{"compound": "Cu3ZnAl2", "space_group": "Imma", "system": "(001) surface, 18.8 Å film", "method": "HSE", "remark": "doubtful", "work function [eV]": 4.73}
{"compound": "NOTi₄", "space_group": "I4₁md", "system": "(110) face, 12.3 Å film", "method": "HISS", "remark": "doubtful: the cells may differ in a second way, such as a distortion that only some of them made, so their differences needn't come from the stated change", "work function [eV]": 3.26}